{"formula": "orthorhombic RbAlSiTe4", "sg": "I222", "xc": "r²SCAN", "modulus of rigidity [GPa]": 7, "Young's modulus [GPa]": 18}
{"formula": "triclinic FeVO3 (iron vanadium oxide)", "sg": "P-1", "xc": "r2SCAN+U", "modulus of rigidity [GPa]": 58, "Young's modulus [GPa]": 154}
{"formula": "cubic intermetallic Re3Al", "sg": "Pm-3n", "xc": "GGA-PBEsol", "modulus of rigidity [GPa]": 122, "Young's modulus [GPa]": 324}
{"formula": "tetragonal intermetallic Fe4Co", "sg": "I4/mmm", "xc": "r²SCAN", "modulus of rigidity [GPa]": 94, "Young's modulus [GPa]": 242}
{"formula": "Mn2Zr5O12", "sg": "P-1", "xc": "r2SCAN+U", "modulus of rigidity [GPa]": 67, "Young's modulus [GPa]": 178}
{"formula": "SrNi4O8", "sg": "R-3m", "xc": "r2SCAN+U", "modulus of rigidity [GPa]": 53, "Young's modulus [GPa]": 135}
{"formula": "rhombohedral BaCaIn4Bi2Sb2", "sg": "R-3m", "xc": "r2SCAN+rVV10", "modulus of rigidity [GPa]": 21, "Young's modulus [GPa]": 54}
{"formula": "hexagonal ScMnSi (scandium manganese silicide)", "sg": "P-62m", "xc": "r²SCAN", "modulus of rigidity [GPa]": 74, "Young's modulus [GPa]": 176}
{"formula": "tetragonal Cd4TeSeS2", "sg": "I-42m", "xc": "r2SCAN+rVV10", "modulus of rigidity [GPa]": 15, "Young's modulus [GPa]": 40}
{"formula": "triclinic Mg4TiN4 (magnesium titanium nitride)", "sg": "P-1", "xc": "r²SCAN", "modulus of rigidity [GPa]": 76, "Young's modulus [GPa]": 190}
{"formula": "orthorhombic intermetallic OsCu2Zn3", "sg": "Cmmm", "xc": "r²SCAN", "modulus of rigidity [GPa]": 69, "Young's modulus [GPa]": 182}
{"formula": "elpasolite Rb2KScF6", "sg": "Fm-3m", "xc": "r²SCAN", "modulus of rigidity [GPa]": 16.3, "Young's modulus [GPa]": 42.9}